Crystal  Symmetry  Case  Functional  Remark  Result
β-Si3N4(0001) with 6.0 NH2/nm² and 6.0 NH/nm²  -  band of the Mo-N stretch of N bonded to Mo and Si (mixed with the Si-N stretch of N bonded to Mo and Si; twist of NH2 bonded to two Si; one mode per cell) at the reacting site before the step N-MoF5* + N2H4 → N-MoF4(NHNH2)* + HF (earlier: MoF6 binds at N-H and loses F as HF; one surface proton had also moved), computational cell 1.5 nm² in area  r2SCAN+rVV10  such values missed their lab check in r2SCAN+rVV10  harmonic wavenumber 1108 cm-1
indium monophosphide  -  Be–vacancy defect pair (Be(In)–V(P)), charge 0, Cs symmetry, local vibrational mode: the 2nd highest of 9  PBEsol at r2SCAN's lattice  -  harmonic wavenumber (64-site cell, one k-point) 547 cm-1
Q³ α-cristobalite SiO2(101) surface (4.9 SiOH nm⁻²)  -  band of the O-H stretch of hydrogen-bonded OH bonded to Si (the higher in wavenumber of 2 such; one mode per cell) at the reacting site before the step O-Ru(C5H5)(CO)2* + H2O → O-Ru(OH)(CO)2* + CpH (earlier: RuCpEt(CO)2 binds at O-H and loses Et as C2H6), computational cell 1.6 nm² in area  rev-vdW-DF2  such values missed their lab check in r2SCAN+rVV10  harmonic wavenumber 3459 cm-1
p(2×2)-O on Ir(111) at a quarter monolayer in fcc hollows  -  band of the bend of CH bonded to two C and Ru (mixed with the C-C stretch of CH bonded to two C and Ru; the highest in wavenumber of 7 such; 3 modes per cell) at the reacting site after the step RuCp2 → C10H9Ru* + H* (RuCp2 dissociates at a C-H bond of a ring), computational cell 1.0 nm² in area  PBEsol  such values missed their lab check in r2SCAN+rVV10; the product may have lower forms  harmonic wavenumber (intensity-weighted mean) 1386 cm-1
hydroxylated (-111) surface of monoclinic HfO2 with 2.3 terminal OH/nm² and 2.3 bridging OH/nm²  -  band of the umbrella of CH3 bonded to C (one mode per cell) at the reacting site after the step O-H* + Si(nPr)Cl3 → O-Si(nPr)Cl2* + HCl, computational cell 1.3 nm² in area  rev-vdW-DF2  such values missed their lab check in r2SCAN+rVV10; the product may have lower forms  harmonic wavenumber 1357 cm-1
C  Fd-3m  interstitial C, charge -1, D2 but nearly D2d symmetry, local vibrational mode: the 2nd highest of 2  PBEsol at r2SCAN's lattice  -  harmonic wavenumber 1569 cm-1
cubic scandium(III) oxide  -  N–vacancy defect pair (N(O)–V(O)), charge -1, C1 symmetry, local vibrational mode: the only one  r²SCAN  its lab check passed, but had no case like this; may lie within the host's longitudinal optical band  harmonic wavenumber 720 cm-1
clean Ru(0001) surface  -  band of the antisymmetric Ti-Cl stretch of Cl bonded to Ru and Ti (one mode per cell) at the reacting site after the step TiCl4 → TiCl3* + Cl*, computational cell 1.0 nm² in area  PBEsol  such values missed their lab check in r2SCAN+rVV10; the product may have lower forms  harmonic wavenumber 346 cm-1
clean Ge(100)-p(2×2) with buckled dimers  -  band of the symmetric C-H stretch of CH2 bonded to C and N (the lower in wavenumber of 2 such; one mode per cell) at the reacting site after the step Hf(NEtMe)4 → Hf(NEtMe)3* + NEtMe*, computational cell 1.3 nm² in area  rev-vdW-DF2  the product may have lower forms  harmonic wavenumber 2839 cm-1
dimerized Si(100)-(2×1) slab with one Si–NH2 and one Si–H bond per dimer (all Si–NH2 on the same side of the row)  -  band of the twist of CH2 bonded to C and N (mixed with the wag of CH2 bonded to C and N; 3 modes per cell) at the reacting site after the step N-H* + Hf(NEtMe)4 → N-Hf(NEtMe)3* + HNEtMe, computational cell 1.2 nm² in area  PBEsol  the product may have lower forms  harmonic wavenumber (intensity-weighted mean) 1272 cm-1
bare anatase TiO2(101)  -  band of the Mo-O stretch of O bonded to Mo (one mode per cell) at the reacting site before the step MoO2Cl* → MoO2* + Cl* (earlier: MoO2Cl2 dissociates at its bond to Cl), computational cell 1.2 nm² in area  PBEsol  such values missed their lab check in r2SCAN+rVV10  harmonic wavenumber 1019 cm-1
zinc-blende Si0.5Ge0.5  F-43m  Sb–O defect pair (Sb(Si)–O(i)), an ordered alloy, charge -1, Cs symmetry, local vibrational mode: the 2nd highest of 8  HSE06 at r2SCAN's lattice  -  harmonic wavenumber (64-site cell, one k-point) 556 cm-1
clean Mo(110) surface  -  band of the symmetric Mo-N stretch of N bonded to two C and two Mo (mixed with the motion of the slab's own bonds; one mode per cell) at the reacting site after the step SiMe3(NMe2) → SiMe3* + NMe2*, computational cell 1.1 nm² in area  PBEsol  such values missed their lab check in r2SCAN+rVV10; the product may have lower forms  harmonic wavenumber 313 cm-1
hexagonal lanthanum(III) oxide  -  Si–vacancy defect pair (Si(La)–V(O)), charge +3, at a 4-fold site of O, 6-fold site of O and a 4-fold site of O, C1 symmetry, local vibrational mode: the 2nd highest of 4  r²SCAN  its lab check passed, but had no case like this  harmonic wavenumber 822 cm-1; harmonic wavenumber (³⁰Si in place of ²⁸Si at the defect's Si) 809 cm-1
4H-SiC  P63mc  Al on Si's site next to B on C's site, 4H polytype, charge +4, C3v symmetry, local vibrational mode: the highest of 2, mostly of atoms other than the defect's B, 2-fold degenerate, in a phonon gap  PBEsol at r2SCAN's lattice  its lab check passed, but had no case like this  harmonic wavenumber 682 cm-1
cubic Y2O3  Ia-3  interstitial O next to interstitial O, charge -2, C1 symmetry, local vibrational mode: the 3rd highest of 4  PBEsol at r2SCAN's lattice  its lab check passed, but had no case like this; may lie within the host's longitudinal optical band  harmonic wavenumber 617 cm-1
gallium mononitride  -  Fe–Li defect pair (Fe(Ga)–Li(Ga)), charge -2, Cs symmetry, local vibrational mode: the 9th highest of 9, in a phonon gap  r²SCAN  its lab check passed, but had no case like this  harmonic wavenumber 415 cm-1; harmonic wavenumber (⁶Li in place of ⁷Li at the defect's Li) 425 cm-1; harmonic wavenumber (¹⁵N in place of ¹⁴N at an N 2.03 Å from the defect's Li) 412 cm-1
zinc-blende AlAs  F-43m  vacancy of Al next to interstitial H, charge -2, C3v symmetry, local vibrational mode: the 2nd highest of 2, a bend or wag of H across its bond to As, 2-fold degenerate  HSE06 at r2SCAN's lattice  -  harmonic wavenumber (64-site cell, one k-point) 535 cm-1
InGaZnO4 (amorphous, surface OH: 6.9 nm⁻²)  -  band of the symmetric Si-O stretch of O bonded to C and Si (mixed with the O-C stretch of CH2 bonded to C and O; Ga-O stretch of O bonded to Ga and Si; one mode per cell) at the reacting site after the step O-H* + Si(OEt)4 → O-Si(OEt)3* + EtOH, computational cell 1.2 nm² in area  PBEsol  such values missed their lab check in r2SCAN+rVV10; one small patch, and a learned potential made the glass; the product may have lower forms  harmonic wavenumber 685 cm-1
zinc monoxide  -  Si–Sn defect pair (Si(Zn)–Sn(Zn)), charge +2, Cs symmetry, local vibrational mode: the 5th highest of 6, mostly of atoms other than the defect's Si, in a phonon gap  r²SCAN  its lab check passed, but had no case like this  harmonic wavenumber 299 cm-1
hydroxylated α-Al2O3(0001), with 15.3 bridging OH per nm²  -  band of the rock of CH3 bonded to C (mixed with the bend of OH bonded to two Al; 5 modes per cell) at the reacting site after the step Ru(dmbd)(CO)3 → Ru(dmbd)(CO)2* + CO (dmbd = 2,3-dimethylbutadiene), 1.4 nm² cell  PBEsol  such values missed their lab check in r2SCAN+rVV10; the product may have lower forms  harmonic wavenumber (intensity-weighted mean) 976 cm-1
α-quartz germanium oxide  -  P–Y defect pair (P(Ge)–Y(Ge)), charge 0, C1 symmetry, local vibrational mode: the highest of 9, mainly a stretch of O-P  HSE06 at r2SCAN's lattice  its lab check passed, but had no case like this  harmonic wavenumber 1212 cm-1
clean Ta(110) surface  -  band of the bend of CH bonded to two C and two Ta (mixed with the C-C stretch of CH bonded to two C and two Ta; the 6th highest in wavenumber of 9 such; 3 modes per cell) at the reacting site after the step RuCp2 → Ru(C5H5)* + C5H5*, computational cell 1.2 nm² in area  rev-vdW-DF2  such values missed their lab check in r2SCAN+rVV10; the product may have lower forms  harmonic wavenumber (intensity-weighted mean) 857 cm-1
ZrSiO4  I41/amd  vacancy of O next to interstitial H, charge -3, C1 symmetry, local vibrational mode: the 3rd highest of 3, in a phonon gap  PBEsol at r2SCAN's lattice  its lab check passed, but had no case like this; may lie within the host's longitudinal optical band  harmonic wavenumber 695 cm-1
rhombohedral lanthanum aluminum oxide  -  Ca–H defect pair (Ca(La)–H(i)), charge 0, C1 symmetry, local vibrational mode: the 3rd highest of 3, a bend or wag of H across its bond to O  r²SCAN  -  harmonic wavenumber 1036 cm-1
aluminium nitride  -  Ga–N defect pair (Ga(Al)–N(i)), charge -3, C1 but nearly Cs symmetry, local vibrational mode: the only one found about its light atoms, mainly a stretch of Al-N  r²SCAN  -  harmonic wavenumber 964 cm-1; harmonic wavenumber (¹⁵N in place of ¹⁴N at the defect's N) 956 cm-1
clean W(110) surface  -  band of the antisymmetric W-C stretch of C bonded to O, Ru and three W (one mode per cell) at the reacting site after the step Ru(dmbd)(CO)3 → Ru(dmbd)(CO)2* + CO* (dmbd = 2,3-dimethylbutadiene), computational cell 1.1 nm² in area  PBEsol  such values missed their lab check in r2SCAN+rVV10; the product may have lower forms  harmonic wavenumber 466 cm-1
InAs(110), clean surface  -  band of the rock of CH3 bonded to Si (mixed with the antisymmetric Si-C stretch of CH3 bonded to Si; the 3rd highest in wavenumber of 3 such; 2 modes per cell) at the reacting site after the step SiMe3(NMe2) → SiMe3* + NMe2*, computational cell 1.6 nm² in area  rev-vdW-DF2  the product may have lower forms  harmonic wavenumber (intensity-weighted mean) 683 cm-1